DFT results

* amorphous InGaZnO4, O atom (bonded to 1 In, 1 Ga and 1 Zn; 3.98 Å from the defect) at interstitial H (charge -1; as H on metal; nearest metals Zn at 1.7 Å, Zn at 1.7 Å, Ga at 2.2 Å, In at 2.8 Å and In at 3.0 Å): DFT (r2SCAN) (remark: such values missed their lab check; a learned potential made the glass; usually not the lowest form at this charge) ¹⁷O QCC (C_Q) 4.74 MHz, quadrupolar asymmetry 0.46
* amorphous SiO₂ film surface with an areal OH density of 4.1/nm², bis(ethylcyclopentadienyl)ruthenium adsorbed on a full inhibitor layer of butylphosphonic acid (bound by BuPO3H2 + OH* → PC4H10O3* + H2O; 3.4 per nm²), surface cell area 1.45 nm²: transition-state theory on rev-vdW-DF2//r2SCAN+rVV10 (remark: not checked against measurements; one patch of a glass that a learned potential made; the slab has a lower form; with estimated vibrations) activation energy of non-dissociative desorption at 250 °C (Arrhenius) 0.60 eV, log10 of the molecular desorption rate constant in s⁻¹ at 150 °C 11.1, log10 of the molecular desorption rate constant in s⁻¹ at 250 °C 12.5
* splitting of CH₂C(C)CC(CH)CH* into co-products CH₂C(C)CCCH* and CH* on the (101̄5) face of ruthenium: harmonic transition-state theory on RPBE//rev-vdW-DF2 log10 k_fwd (s⁻¹) at 200 °C 7.3, log10 k_fwd (s⁻¹) at 300 °C 8.4, log10 k_fwd (s⁻¹) at 400 °C 9.1, log10(k_rev/s⁻¹) at 300 °C, per site at unit coverages -1.9
* amorphous HfO₂ film surface with an areal OH density of 6.7/nm², reaction O-H* + Hf(MeCp)2Me2 → O-Hf(MeCp)2Me* + CH4 (Hf(MeCp)2Me2 = dimethylbis(methylcyclopentadienyl)hafnium), surface cell area 1.19 nm²: HSE06-D3(BJ)//r2SCAN+rVV10 (remark: not checked against measurements; one patch of a glass that a learned potential made) final-state energy with products adsorbed, relative to reactants at infinite separation -2.82 eV, net reaction energy with reactants and products at infinite separation -2.51 eV, reaction energy between isolated reactants and isolated products, surface annealed -2.67 eV, product desorption energy 0.31 eV